Within DFT (PBE), ZrSiC2(10-10) [P6_3mc] (8.5 Å slab) is found to have a conduction band minimum below the vacuum level of 2.95 eV.